Computed values

[HISS] Si(001)/Si4O5N2 interface, Si dangling bond (backed by three Si, a model of the Pb1 centre) with added CH3 near the interface, 1.1 Å deep in Si, measured from interface 2 (remark: one site in one model; the site was built around H, so may be tight; a lower structure may be missing; its depth differs with its charge; not checked against measurements): passivation reaction energy (negative if exothermic) exchanging atoms with graphite and H2 molecules (Fermi level at mid-gap of Si) = -0.71 eV, reaction energy ΔE of defect + CH4 → passivated defect + 1/2 H2 (Fermi level at Si midgap, negative when exothermic) = 0.75 eV